Q: What does r2SCAN + transition-state theory give for a V_O filled by one H in amorphous Sn-Zn-O, Sn:Zn = 1:2 (averaged over sites) (remark: a learned potential made the glass; not checked against measurements)?
A: The log10 of the hop rate (s⁻¹) for the lowest-barrier H jump between metal atoms, charge state +1, 100 °C is -9.9, the log10 of the hop rate (s⁻¹) for the lowest-barrier H jump between metal atoms, charge state +1, 250 °C is -3.2 and the log10 of the hop rate (s⁻¹) for the lowest-barrier H jump between metal atoms, charge state +1, 400 °C is 0.5.

Q: What does r2SCAN + transition-state theory give for an O vacancy filled by one H in amorphous In2O3 (averaged over sites) (remark: a learned potential made the glass; not checked against measurements; in r2SCAN it would probably ionise first at some sites)?
A: The log10 of the hop rate (s⁻¹) for the lowest-barrier H jump between metal atoms, charge state +1, 400 °C is 0.5.